Computed values

Crystal	System	Functional	Remark	Nuclear quadrupole coupling constant C_Q of ¹⁷O [MHz]
a-InGaZnO4 cooled at a rate of 270 × 10¹² K/s	O atom (bonded to 2 In and 1 Ga at 1.87 to 2.10 Å), defect-free, quenched sample 3	LAK on r²SCAN geometries	such values missed their lab check; a learned potential made the glass	5.51